Compound; Case; Theory; Remark; Result
MoO2(CH3)Br_ads on molybdenum (110); -; r²SCAN+rVV10//rev-vdW-DF2; the same calculation in rev-vdW-DF2 missed its lab check; formation energy (against Mo(s), HBr(g), CH4(g), H2O(g) and H2(g)) -4.22 eV
amorphous In-Ga-Zn oxide (In:Ga:Zn = 3:1:2); "O atom (bonded to 3 In; 3.33 Å from the defect) at interstitial H (charge +1; as a hydroxyl; nearest metals In at 2.6 Å, In at 2.7 Å, Ga at 2.9 Å, In at 3.0 Å and Ga at 3.1 Å)"; r²SCAN; "such values missed their lab check; a learned potential made the glass"; "quadrupole coupling C_Q of ¹⁷O 6.18 MHz; field-gradient asymmetry η 0.42"